Task: estimate the r2SCAN with HSE06 band edges result for a C_O center in CaAs2O6 (P-31m, #162) (remark: further charges may be stable).
Answer: E(4+/2+) - E_VBM 2.35 eV, E_CBM - E(4+/2+) 3.36 eV, E(2+/+) - E_VBM 2.81 eV, E_CBM - E(2+/+) 2.90 eV, E(+/0) - E_VBM 2.94 eV and E_CBM - E(+/0) 2.77 eV

Task: estimate the r2SCAN+rVV10 with HSE06 band edges result for a V_In center in wurtzite InP (P63mc, #186).
Answer: E(+/0) - E_VBM 0.92 eV and E_CBM - E(+/0) 0.56 eV

Q: What does HSE06 hybrid DFT give for C on Sb's site in orthorhombic ZnSb (Pbca)?
A: The E(0/-) - E_VBM is 0.00 eV and the E_CBM - E(0/-) is 0.62 eV.

Task: estimate the HSE06 hybrid DFT result for a V_S center in Ba3SnTeS4 (Cmcm, #63) (at (x, y, z) = (0.23, 0.23, 0.25), Wyckoff 8g) (remark: further charges may be stable).
Answer: E(2+/0) - E_VBM 0.85 eV and E_CBM - E(2+/0) 1.91 eV

Task: estimate the HSE06 hybrid DFT result for the S_Ge–H_i complex in diamond-cubic Ge (remark: at or just beyond a band edge in HSE06).
Answer: E(+/-) - E_VBM 0.74 eV and E_CBM - E(+/-) 0.01 eV

Q: What does r2SCAN with HSE06 band edges give for a Sn_Al center in Al7BN8 (Cm, #8) (at (0.34, 0.24, 0.17) on the 4b Wyckoff position)?
A: The E(+/0) - E_VBM is 3.88 eV, the E_CBM - E(+/0) is 1.20 eV, the E(0/-) - E_VBM is 4.06 eV and the E_CBM - E(0/-) is 1.03 eV.

Task: estimate the r2SCAN with HSE06 band edges result for a V_Na center in NaCdAs (Pnma, #62).
Answer: E(0/-) - E_VBM 0.02 eV and E_CBM - E(0/-) 0.22 eV

Task: estimate the r2SCAN with HSE06 band edges result for a V_Zn center in Sr2ZnO3 (Pnma, #62) (remark: further charges may be stable).
Answer: E(2+/+) - E_VBM 0.48 eV, E_CBM - E(2+/+) 3.82 eV, E(-/2-) - E_VBM 1.44 eV and E_CBM - E(-/2-) 2.86 eV

Q: What does r2SCAN+rVV10 with HSE06 band edges give for a La_Ba center in BaSc2Te4 (Pnma, #62)?
A: The E(+/0) - E_VBM is 1.02 eV and the E_CBM - E(+/0) is 0.02 eV.

Task: estimate the HSE06 hybrid DFT result for Br on C's site in C (Fd-3m).
Answer: E(0/-) - E_VBM 4.23 eV and E_CBM - E(0/-) 1.07 eV

Task: estimate the r2SCAN with HSE06 band edges result for a V_Al center in Ca3Al2O6 (I4/mmm, #139).
Answer: E(2-/3-) - E_VBM 1.38 eV and E_CBM - E(2-/3-) 2.83 eV

Task: estimate the r2SCAN meta-GGA result for the B_Al–Ge_Al complex in 2H-AlN.
Answer: E(+/-) - E_VBM 3.87 eV